{"compound": "grain boundary diffusion of Ti along the Σ5 (310)[001] symmetric tilt grain boundary in fcc Al", "method": "RPBE", "remark": "the same calculation in r2SCAN missed its lab check; may depend on the cell's width", "migration barrier of the pair of substitutional Ti and a vacancy on Al sites (along [1-30]) [eV]": 1.12}